## Br3FrMg in P63/mmc
r²SCAN+SOC results
r2SCAN gap with the coupling: 4.85 eV